Calculated properties

When a slab model of the (101̄0) surface of MgCd₃Zn₂S₆ (thickness ≈ 12 Å, indexed as {11-20} in the underlying hexagonal cell, Se substituted for the outermost S) is calculated with HSE06, the computed lowest direct bandgap is 3.204 eV.
When the (0001) surface plane of rhombohedral Ag₂ZrCl₆ (R3̄) (17.5 Å thick film) is calculated with r²SCAN, the computed lowest direct bandgap is 2.756 eV.